baddeleyite (zirconium oxide), Ce_Zr by HSE06 (remark: this charge state isn't settled) -> distance from the Ce atom to its nearest neighbour, O (charge +2) 2.12 Å, displacement of the Ce atom from the lattice site (charge +2) 0.20 Å